Simulation summary

At the HSE06 + transition-state theory with a kT/h prefactor level, a regular O atom near the interface of SiO2 on 4H-SiC(1-100) (1.2 Å into the amorphous SiO2 from interface 2, total charge +1, reaction: H in a bond of the channel → H on the interface's O) (remark: one path at one site in one model; not checked against measurements) shows a decadic logarithm of the forward rate constant in 1/s, corrected for zero-point energy, at 125 °C of -3.6, a decadic logarithm of the forward rate constant in 1/s, corrected for zero-point energy, at 400 °C of 3.4, a log10 k_−1 (k_−1 in s⁻¹, reverse step, ZPE-corrected) at 125 °C of -13.3 and a log10 k_−1 (k_−1 in s⁻¹, reverse step, ZPE-corrected) at 400 °C of -2.4.
At the HSE06 + transition-state theory with a kT/h prefactor level, a germanium dangling bond with two Si back-bonds and one Ge back-bond near the SiO$_{2}$/Si$_{0.5}$Ge$_{0.5}$(001) interface, Si$_{0.5}$Ge$_{0.5}$ relaxed (0.9 Å into the Si0.5Ge0.5 from interface 1, total charge 0, reaction: Ge-H + H′2 → Ge-H′ + HH′) (remark: one path at one site in one model; HSE06 and r2SCAN have different tops; this method missed its lab check) shows a decadic logarithm of the forward rate constant in 1/s, corrected for zero-point energy, at 125 °C of -22.4, a decadic logarithm of the forward rate constant in 1/s, corrected for zero-point energy, at 400 °C of -7.7, a log10 k_−1 (k_−1 in s⁻¹, reverse step, ZPE-corrected) at 125 °C of -22.4 and a log10 k_−1 (k_−1 in s⁻¹, reverse step, ZPE-corrected) at 400 °C of -7.7.
According to HSE06 + transition-state theory with a kT/h prefactor, a Ge dangling bond with three Ge back-bonds in the near-interface region of Ge(001) covered by GeO$_{2}$ (0.9 Å into the Ge from interface 1, total charge 0, reaction: Ge-Cl + H2O → Ge-OH + HCl) (remark: one path at one site in one model; not checked against measurements) has a decadic logarithm of the forward rate constant in 1/s, corrected for zero-point energy, at 125 °C of 2.7 and a decadic logarithm of the forward rate constant in 1/s, corrected for zero-point energy, at 400 °C of 7.1.
According to HSE06 + transition-state theory with a kT/h prefactor, a normal Si–O bond near the interface of SiO$_{2}$ on Si$_{0.75}$Ge$_{0.25}$(001) with its lattice strained to that of Si (0.8 Å into the amorphous SiO2 from interface 1, total charge 0, reaction: among the atoms of Si-O + HCl, a step that breaks Cl-H and forms Si-Cl and O-H) (remark: one path at one site in one model; a more direct path may be much lower; not checked against measurements) has a decadic logarithm of the forward rate constant in 1/s, corrected for zero-point energy, at 125 °C of -4.4 and a decadic logarithm of the forward rate constant in 1/s, corrected for zero-point energy, at 400 °C of 2.9.
According to RPBE + transition-state theory with a kT/h prefactor, a Si dangling bond with three Si back-bonds in the near-interface region of Si(001) covered by HfO$_{2}$ (0.6 Å into the Si from interface 1, the upper (001) face of Si against HfO2, total charge 0, reaction: Si-H + NH3 → Si-NH2 + H2) (remark: one path at one site in one model; the bonds that change differ from those named; not checked against measurements) has a decadic logarithm of the forward rate constant in 1/s, corrected for zero-point energy, at 125 °C of 9.2, a decadic logarithm of the forward rate constant in 1/s, corrected for zero-point energy, at 400 °C of 11.0, a log10 k_−1 (k_−1 in s⁻¹, reverse step, ZPE-corrected) at 125 °C of 5.7 and a log10 k_−1 (k_−1 in s⁻¹, reverse step, ZPE-corrected) at 400 °C of 8.9.
At the r2SCAN + transition-state theory with a kT/h prefactor level, an O vacancy near the interface of Al$_{2}$O$_{3}$ on cation-terminated In$_{0.5}$Ga$_{0.5}$As(001) (0.0 Å into the amorphous Al2O3 from interface 2, the lower cation-terminated (001) face of In0.5Ga0.5As against Al2O3, total charge +1, reaction: H in the O vacancy → the vacancy + H on a nearby anion) (remark: one path at one site in one model; not checked against measurements) shows a decadic logarithm of the forward rate constant in 1/s, corrected for zero-point energy, at 125 °C of -10.5 and a decadic logarithm of the forward rate constant in 1/s, corrected for zero-point energy, at 400 °C of -0.7.
At the HISS + transition-state theory with a kT/h prefactor level, a Si dangling bond with mixed back-bonding (two O, one Si) near SiO$_{2}$-covered Si(111) (1.4 Å into the amorphous SiO2 from interface 1, total charge 0, reaction: Si-H + HF → Si-F + H2) (remark: one path at one site in one model; an end point may not be fully relaxed; not checked against measurements) shows a decadic logarithm of the forward rate constant in 1/s, corrected for zero-point energy, at 125 °C of -0.2 and a decadic logarithm of the forward rate constant in 1/s, corrected for zero-point energy, at 400 °C of 5.4.